## 1.9 Cl/nm² adsorbed on the initially bare 4H-SiC (11-20) surface, reaction HCl(g) → Cl(surface) + 1/2 H2(g), in-plane supercell area: 1.07 nm2
RPBE//r²SCAN+rVV10 results
remark: r2SCAN+rVV10 missed its lab check on metals
average ΔE of reaction over the coverage range from zero to the present coverage: -0.93 eV

## Si(111)–OH (one OH per topmost Si) after Cl substitution at 2.6 sites per nm², reaction OH(surface) + HCl(g) → Cl(surface) + H2O(g), in-plane supercell area: 1.15 nm2
HSE06//r²SCAN+rVV10 results
remark: r2SCAN+rVV10 missed its lab check on metals
average ΔE of reaction over the coverage range from zero to the present coverage: -0.16 eV
mean energy change of the reaction on going from 0.9 nm⁻² to this coverage: -0.16 eV

## H-terminated Ge(111) (one H per top Ge atom) with 1.6 HF per nm² adsorbed, reaction HF(g) → HF(surface, split or whole), in-plane supercell area: 1.25 nm2
RPBE//r²SCAN+rVV10 results
remark: r2SCAN+rVV10 missed its lab check on metals; a rebuilt layer, which a real surface needn't reach
average ΔE of reaction over the coverage range from zero to the present coverage: 0.12 eV
mean energy change of the reaction on going from 0.8 nm⁻² to this coverage: -0.21 eV